Computed values

Q: What does PBEsol give for SbInS3 (space group P21/m)?
A: The cell volume per atom is 24.2 A^3/atom.